Calculated properties

## gas-phase reaction HfI4 + SiCl(OSiH3)3 → HfClI3 + SiI(OSiH3)3, second reactant: a molecular model of a chloride; surface modeled: silica
ωB97X-D3(BJ) results
Hf-Cl distance (new bond, first product): 2.31 Å
Mayer bond order between the newly bonded Hf and Cl atoms in the first product: 1.20
Hirshfeld atomic charge of hafnium in product 1: 0.45 e
length of the newly formed Si–I bond in the second product: 2.43 Å
Mayer bond order of the second product's new silicon–iodine bond: 1.07
partial atomic charge (Hirshfeld) of the reaction-center Si in product 2: 0.53 e

## the gas-phase reaction HfCl4 + cyclo[OSiH2OSiH2] → Hf(OSiH2OSiH2Cl)Cl3, second reactant: a molecular model of a siloxane ring of two Si; surface modeled: silica
ωB97X-D3(BJ) results
Hf–Cl bond distance (reacting bond, first reactant): 2.31 Å
Mayer bond order of the reacting Hf-Cl bond in the first reactant: 1.17
Hirshfeld charge of Hf in the first reactant: 0.66 e
Si–O bond length (reacting bond, second reactant): 1.68 Å
Mayer bond order in reactant 2 of the Si–O bond involved in the reaction: 1.06
Hirshfeld stockholder charge on the Si atom where the second reactant reacts: 0.5 e

## reactant complex of the gas-phase reaction HfCpCl3 + Si(OH)(NH2)3 → Hf(OSi(NH2)3)CpCl2 + HCl, singlet; second reactant: a molecular model of a silanol on nitride; surface modeled: silicon nitride
ωB97X-D3(BJ) results
d(Hf–Cl) for the bond broken by the reaction: 2.51 Å
MBO of the Hf–Cl bond that breaks in the reaction: 0.87
d(H–O) for the bond broken by the reaction: 0.97 Å
MBO of the H–O bond that breaks in the reaction: 0.90
Hf–O distance (bond formed in the reaction): 2.35 Å
Hf-O Mayer bond order (bond formed by the reaction): 0.33

## transition state of the gas-phase ligand metathesis of HfCl₄ with Zn(C₂H₅)₂ yielding Hf(C₂H₅)Cl₃ and Zn(C₂H₅)Cl, on the singlet potential energy surface
ωB97X-D3(BJ) results
length of the breaking Hf–Cl bond: 2.40 Å
Mayer bond order of the scissile hafnium–chlorine bond: 0.94
length of the breaking Zn–C bond: 2.07 Å
Mayer bond order of the scissile zinc–carbon bond: 0.62
incipient Hf–C bond distance: 2.45 Å
Mayer bond order of the forming Hf-C bond: 0.43

## bimolecular gas-phase insertion step SiCl₂ + HfCl₄ → Hf(SiCl₃)Cl₃
ωB97X-D3(BJ) results
remark: the bond is only partly broken in the product
product Hf-Cl distance for the bond that was broken: 2.67 Å
Mayer bond order of the broken Hf-Cl bond in the product: 0.43
distance between the newly bonded Hf and Si atoms in the product: 2.65 Å
Mayer's bond order for the new hafnium-silicon bond in the reaction product: 0.76
distance between the newly bonded Si and Cl atoms in the product: 2.19 Å
Mayer's bond order for the new silicon-chlorine bond in the reaction product: 0.85

## the gas-phase reaction Hf(CH3)2Cp2 + SiCl(OSiH3)3 → Hf(CH3)Cp2Cl + Si(CH3)(OSiH3)3, second reactant: a molecular model of a chloride; surface modeled: silica
ωB97X-D3(BJ) results
Hf-Cl distance (new bond, first product): 2.41 Å
Mayer bond order between the newly bonded Hf and Cl atoms in the first product: 1.02
Hirshfeld atomic charge of hafnium in product 1: 0.52 e
length of the newly formed Si–C bond in the second product: 1.84 Å
Mayer bond order of the second product's new silicon–carbon bond: 1.22
partial atomic charge (Hirshfeld) of the reaction-center Si in product 2: 0.57 e

## gaseous HfCl(NH3)⁻, triplet, anion of: amminechlorohafnium
ωB97X-D3(BJ) results
remark: a ground state's spin is unsure; more diffuse functions might bind the anion more
R_Hf–Cl: 2.383 Å
R_Hf–N: 2.306 Å
θ(Cl–Hf–N): 178 °

## first-order saddle point on the gas-phase potential energy surface for HfCl₄ + cyclo[NHSiH₂NHSiH₂] → Hf(NHSiH₂NHSiH₂Cl)Cl₃, singlet path; second reactant: a molecular model of a silazane ring of two Si; surface modeled: silicon nitride
ωB97X-D3(BJ) results
length of the breaking Hf–Cl bond: 2.53 Å
Mayer bond order of the scissile hafnium–chlorine bond: 0.63
length of the breaking Si–N bond: 1.94 Å
Mayer bond order of the scissile silicon–nitrogen bond: 0.70
incipient Hf–N bond distance: 2.18 Å
Mayer bond order of the forming Hf-N bond: 0.64

## transition state of the gas-phase reaction HfCp2Cl2 + SiH3OSiOSiH3 → Hf(SiCl(OSiH3)2)Cp2Cl, singlet path; second reactant: a molecular model of a twofold Si, which is a silylene; surface modeled: silica
ωB97X-D3(BJ) results
length of the breaking Hf–Cl bond: 2.53 Å
Mayer bond order of the scissile hafnium–chlorine bond: 0.67
incipient Hf–Si bond distance: 3.18 Å
Mayer bond order of the forming Hf-Si bond: 0.43
incipient Si–Cl bond distance: 2.62 Å
Mayer bond order of the forming Si-Cl bond: 0.39

## gaseous HfCl3(SMe)⁻, doublet, anion of: trichloro(methanethiolato)hafnium
ωB97X-D3(BJ) results
centre-to-ligand Hf–Cl distance: 2.421 Å
R_Hf–S: 2.436 Å
smallest ∠(Cl–Hf–Cl): 98 °
max. bond angle Cl-Hf-Cl: 135 °
min ∠Cl-Hf-S: 99 °
maximum Cl–Hf–S valence angle: 135 °

## the gas-phase reaction HfCp2Cl2 + Si(OH)(CH3)(OSiH3)2 → Hf(OSi(CH3)(OSiH3)2)Cp2Cl + HCl, second reactant: a molecular model of a silanol beside a methyl; surface modeled: a low-k organosilicate
ωB97X-D3(BJ) results
Hf–Cl bond distance (reacting bond, first reactant): 2.41 Å
Mayer bond order of the reacting Hf-Cl bond in the first reactant: 1.03
Hirshfeld charge of Hf in the first reactant: 0.51 e
H–O bond length (reacting bond, second reactant): 0.96 Å
Mayer bond order in reactant 2 of the H–O bond involved in the reaction: 0.93

## gaseous HfCl3(OEt), name: trichloro(ethoxo)hafnium
ωB97X-D3(BJ) results
centre-to-ligand Hf–Cl distance: 2.341 Å
R_Hf–O: 1.872 Å
smallest ∠(Cl–Hf–Cl): 110 °
max. bond angle Cl-Hf-Cl: 111 °
min ∠Cl-Hf-O: 108 °
maximum Cl–Hf–O valence angle: 109 °

## first-order saddle point on the gas-phase potential energy surface for HfCl₄ + SiH(OSiH₃)₃ → HfHCl₃ + SiCl(OSiH₃)₃, singlet path; second reactant: a molecular model of a hydride; surface modeled: silica
ωB97X-D3(BJ) results
remark: another of the model's groups binds in the highest saddle, which may lie too low
length of the breaking Hf–Cl bond: 2.62 Å
Mayer bond order of the scissile hafnium–chlorine bond: 0.49
length of the breaking Si–H bond: 1.59 Å
Mayer bond order of the scissile silicon–hydrogen bond: 0.56
incipient Hf–H bond distance: 2.03 Å
Mayer bond order of the forming Hf-H bond: 0.37

## gas-phase reaction HfCp2Cl2 + cyclo[CH2SiH2CH2SiH2] → Hf(CH2SiH2CH2SiH2Cl)Cp2Cl, second reactant: a molecular model of a carbosilane ring of two Si; surface modeled: a low-k organosilicate
ωB97X-D3(BJ) results
product Hf-Cl distance for the bond that was broken: 5.69 Å
Mayer bond order of the broken Hf-Cl bond in the product: 0.00
distance between the newly bonded Hf and C atoms in the product: 2.26 Å
Mayer's bond order for the new hafnium-carbon bond in the reaction product: 0.97
distance between the newly bonded Si and Cl atoms in the product: 2.07 Å
Mayer's bond order for the new silicon-chlorine bond in the reaction product: 1.08

## gaseous HfCl3(OCH2CF3)
PBE0-D3(BJ) results
d(Hf-Cl), centre to ligand: 2.320 Å
d(Hf-O), centre to ligand: 1.878 Å
IAO charge on the central Hf: 1.33 e
QTAIM charge on the central Hf: 2.50 e

## gaseous HfCl3Br
PBE0-D3(BJ) results
d(Hf-Cl), centre to ligand: 2.301 Å
d(Hf-Br), centre to ligand: 2.453 Å
IAO charge on the central Hf: 1.18 e
QTAIM charge on the central Hf: 2.39 e

## the reactant complex of the gas-phase reaction HfCp2Cl2 + C6H5OH → Hf(OC6H5)Cp2Cl + HCl, singlet; second reactant: a molecular model of a phenolic hydroxyl; surface modeled: an oxidised carbon mask, or a resist
ωB97X-D3(BJ) results
d(Hf–Cl) for the bond broken by the reaction: 2.44 Å
MBO of the Hf–Cl bond that breaks in the reaction: 0.91
d(H–O) for the bond broken by the reaction: 0.97 Å
MBO of the H–O bond that breaks in the reaction: 0.94
Hf–O distance (bond formed in the reaction): 4.68 Å
Hf-O Mayer bond order (bond formed by the reaction): 0.00

## the gas-phase reaction HfCpCl3 + Si(OSiH3)3 → HfCpCl2 + SiCl(OSiH3)3, second reactant: a molecular model of an E′ centre, which is a threefold Si with an unpaired electron; surface modeled: silica
ωB97X-D3(BJ) results
Hf–Cl bond distance (reacting bond, first reactant): 2.35 Å
Mayer bond order of the reacting Hf-Cl bond in the first reactant: 1.10
Hirshfeld charge of Hf in the first reactant: 0.56 e

## reactant complex (RC) of HfCl₄(g) + cyclo[OSiH₂OSiH₂](g) → Hf(OSiH₂OSiH₂Cl)Cl₃(g), singlet; second reactant: a molecular model of a siloxane ring of two Si; surface modeled: silica
ωB97X-D3(BJ) results
d(Hf–Cl) for the bond broken by the reaction: 2.39 Å
MBO of the Hf–Cl bond that breaks in the reaction: 0.96
d(Si–O) for the bond broken by the reaction: 1.72 Å
MBO of the Si–O bond that breaks in the reaction: 0.82
Hf–O distance (bond formed in the reaction): 2.19 Å
Hf-O Mayer bond order (bond formed by the reaction): 0.41

## the gas-phase reaction HfCl4 + Si(NH2)4 → Hf(NHSi(NH2)3)Cl3 + HCl, second reactant: a molecular model of an amino group; surface modeled: silicon nitride
ωB97X-D3(BJ) results
Hf–Cl bond distance (reacting bond, first reactant): 2.31 Å
Mayer bond order of the reacting Hf-Cl bond in the first reactant: 1.17
Hirshfeld charge of Hf in the first reactant: 0.66 e
H–N bond length (reacting bond, second reactant): 1.01 Å
Mayer bond order in reactant 2 of the H–N bond involved in the reaction: 0.95

## the gas-phase protolysis HfCl4 + H2O2 → Hf(OOH)Cl3 + HCl
ωB97X-D3(BJ) results
Hf–Cl bond distance (reacting bond, first reactant): 2.31 Å
Mayer bond order of the reacting Hf-Cl bond in the first reactant: 1.17
Hirshfeld charge of Hf in the first reactant: 0.66 e
H–O bond length (reacting bond, second reactant): 0.97 Å
Mayer bond order in reactant 2 of the H–O bond involved in the reaction: 0.98

## the transition state of the gas-phase reaction HfCp2Cl2 + SiH(OSiH3)3 → Hf(Si(OSiH3)3)Cp2Cl + HCl, singlet path; second reactant: a molecular model of a hydride; surface modeled: silica
ωB97X-D3(BJ) results
length of the breaking Hf–Cl bond: 3.25 Å
Mayer bond order of the scissile hafnium–chlorine bond: 0.39
length of the breaking H–Si bond: 1.88 Å
Mayer bond order of the scissile hydrogen–silicon bond: 0.25
incipient Hf–Si bond distance: 2.88 Å
Mayer bond order of the forming Hf-Si bond: 0.63

## first-order saddle point on the gas-phase potential energy surface for HfCl₄ + cyclo[OSiH₂OSiH₂OSiH₂] → Hf(OSiH₂OSiH₂OSiH₂Cl)Cl₃, singlet path; second reactant: a molecular model of a siloxane ring of three Si; surface modeled: silica
ωB97X-D3(BJ) results
length of the breaking Hf–Cl bond: 2.52 Å
Mayer bond order of the scissile hafnium–chlorine bond: 0.57
length of the breaking Si–O bond: 1.96 Å
Mayer bond order of the scissile silicon–oxygen bond: 0.54
incipient Hf–O bond distance: 2.10 Å
Mayer bond order of the forming Hf-O bond: 0.58

## gaseous HfCl2(NEtMe)⁻, singlet, anion of: dichloro(ethylmethylamido)hafnium
ωB97X-D3(BJ) results
centre-to-ligand Hf–Cl distance: 2.413 Å
R_Hf–N: 2.036 Å
θ(Cl–Hf–Cl): 143 °
min ∠Cl-Hf-N: 107 °
maximum Cl–Hf–N valence angle: 110 °